Computed values

Within DFT (r2SCAN), NbVInC (P-3m1) is found to have an average DOS within approximately ±0.2 eV of the Fermi level of 0.604 states/eV per atom.